FePt2B [Pnma], on the lattice of FeCo2B by DFT (PBEsol) -> mean distance to the closest neighbouring atom 1.978 Å, average of the 2 shortest interatomic distances from the Pt site 2.086 Å
VMo5Ge2 [P-4m2] by HSE06 hybrid DFT -> calculated E_gap 0.00 eV
tetragonal IrCo2Ni2 [P4/n] by BEEF-vdW -> density of states within about 0.4 eV of the Fermi energy 1.355 states/eV per atom, spin polarization near the Fermi level -31.78 %, maximum local spin moment 1.713 Bohr magnetons
Cu6SnO8 [Fm-3m], at 6 GPa by r2SCAN meta-GGA -> cell parameter a 9.041 Å, calculated density 5.645 g cm⁻³, mean distance to the closest neighbouring atom 1.912 Å, shortest Sn–X distance (X in the first shell) 2.196 Å, longest center-to-vertex distance in the Sn coordination polyhedron 2.196 Å, ΔV/V -3.555 %
trigonal HfZr3Sb2As2 [P3m1] by r2SCAN-L -> volume per atom 22.3 Å³/atom
Ti2RuRh5 [I4/mmm] by DFT (PBEsol) -> volume per atom 13.7 Å³/atom
trigonal vanadium hemicarbide [P-3m1], at the lattice parameters of Ta2C by SevenNet-l3i5 (machine-learned potential) (remark: without LO-TO splitting) -> highest-frequency Γ mode without LO–TO splitting 519 1/cm
orthorhombic Ag2SbGaSe4 [Ama2] by DFT (PBEsol) -> volume per atom 26.9 Å³/atom
monoclinic Li2HfZr3N6 [Cm], at a pressure of 6 GPa by DFT-LDA -> calculated minimum direct energy gap 1.802 eV
HfTi3C2N2 [Pmmm] by MACE-MPA-0 (machine-learned potential) (remark: without LO-TO splitting) -> highest-frequency Γ mode without LO–TO splitting 717 1/cm
hexagonal La2Cr3Si [P6_3/mmc], at the lattice parameters of U2Cr3Si by DFT (PBEsol) -> density of states within about 0.4 eV of the Fermi energy 1.142 states/eV per atom
cubic C4H12Br4FeAs [F-43m] by TASK -> maximum local spin moment 3.993 Bohr magnetons